tetragonal Ge1 O8 Si2 Zr1 (I$\bar{4}$, no. 82) / GGA-PBE (remark: doubtful: it includes the strain energy of another functional's geometry) / formation energy: -2.40 eV/atom
monoclinic Al2 Ga2 Ge1 O8 (Cm, no. 8) / SevenNet-l3i5 (machine-learned potential) / formation energy: -2.25 eV/atom
monoclinic Ga2 In2 O8 Si1 (C2/m, no. 12) / GGA-PBE (remark: doubtful: it includes the strain energy of another functional's geometry) / formation energy: -1.78 eV/atom
tetragonal Ge1 O6 Pb2 Zr1 (I4mm, no. 107), Amm2 ordering, 100% unlike pairs / PBE+D3(BJ) / formation energy: -2.02 eV/atom
rhombohedral Al1 Bi1 O6 Sc2 (R3, no. 146) / RPBE / formation energy: -2.71 eV/atom
Hf1 S3 Se1 Zr1, isolated sheet / SevenNet-0 (machine-learned potential) / formation energy: -1.49 eV/atom
cubic Pd1 Sn1 Th1 (F$\bar{4}$3m, no. 216) / r2SCAN meta-GGA / formation energy: -0.96 eV/atom
cubic Ca3 O1 Si1 (Pm$\bar{3}$m, no. 221) / r2SCAN meta-GGA / formation energy: -1.64 eV/atom
hexagonal Ge2 Pd6 Si1 (P$\bar{6}$, no. 174) / PET-MAD-S 1.6 (machine-learned potential) / formation energy: -0.57 eV/atom
monoclinic Re2 Se7 Te1 Ti2 (Pm, no. 6) / PBE+D3(BJ) / formation energy: -0.56 eV/atom
hexagonal La1 Si2 Zn3 (P6/mmm, no. 191), starting from the P6/mmm structure / MACE-MPA-0 (machine-learned potential) / formation energy: -0.21 eV/atom
monoclinic Mg1 O6 Sn5 (Pm, no. 6) / DFT-LDA (remark: doubtful: it includes the strain energy of another functional's geometry) / formation energy: -1.60 eV/atom
orthorhombic Cd1 Pb1 S1 Se1 (Pmm2, no. 25) / GGA-PBEsol / formation energy: -0.40 eV/atom
rhombohedral Ag1 Ni1 (R$\bar{3}$m, no. 166) / MACE-MPA-0 (machine-learned potential) / formation energy: 0.29 eV/atom
orthorhombic As1 Co1 Ir1 P1 (Pmm2, no. 25) / r2SCAN meta-GGA / formation energy: -0.24 eV/atom
Mn2SnSi (P-6m2) / GGA-PBEsol / formation energy: -0.09 eV/atom
orthorhombic Cd2 F6 Sn1 (Cmcm, no. 63) / GGA-PBEsol (remark: doubtful: it includes the strain energy of another functional's geometry) / formation energy: -2.15 eV/atom
MgZnO2 (P3m1) / GGA-PBEsol / formation energy: -2.06 eV/atom
monoclinic Ge2 Nb1 Si6 W3 (Cm, no. 8) / WC (remark: doubtful: it includes the strain energy of another functional's geometry) / formation energy: -0.35 eV/atom
hexagonal Gd1 P5 Pd9 (P6$_{3}$/mmc, no. 194) / PBE+U / formation energy: -0.49 eV/atom
trigonal Ge6 Mo5 Pb1 (P3m1, no. 156) / GGA-PBE / formation energy: 0.39 eV/atom
monoclinic Al5 In3 P8 (Cm, no. 8) / r2SCAN meta-GGA (remark: doubtful: it includes the strain energy of another functional's geometry) / formation energy: -0.59 eV/atom
trigonal Au1 Sc1 Te2 (P$\bar{3}$m1, no. 164) / r2SCAN meta-GGA / formation energy: -0.78 eV/atom
beta-tin(IV) nitride / GGA-PBE (remark: doubtful: it includes the strain energy of another functional's geometry) / formation energy: 0.44 eV/atom
hexagonal As1 K2 Na1 (P6$_{3}$/mmc, no. 194) / GGA-PBEsol / formation energy: -0.37 eV/atom
trigonal Hf3 S5 Se3 Ti1 (P3m1, no. 156) / PET-OMAD-S (machine-learned potential) (remark: doubtful: it includes the strain energy of another functional's geometry) / formation energy: -1.42 eV/atom
trigonal N3 Ru1 Zr2 (P$\bar{3}$m1, no. 164) / GGA-PBE / formation energy: -1.03 eV/atom
tetragonal Ge1 Mo1 Si1 Zr1 (P4/mmm, no. 123) / BLYP (remark: doubtful: it includes the strain energy of another functional's geometry) / formation energy: -0.03 eV/atom
rhombohedral Hf1 O6 Sn1 Zn2 (R3, no. 146) / DFT-LDA (remark: doubtful: it includes the strain energy of another functional's geometry) / formation energy: -2.41 eV/atom
monoclinic Mg4 Se3 Te1 (Cm, no. 8) / MACE-MPA-0+D3(BJ) (machine-learned potential) / formation energy: -1.13 eV/atom
VNiGe2Si2 (F222) / SevenNet-0 (machine-learned potential) / formation energy: -0.07 eV/atom
Pb2GeSiO8 (Cmm2) / optB86b-vdW / formation energy: -1.58 eV/atom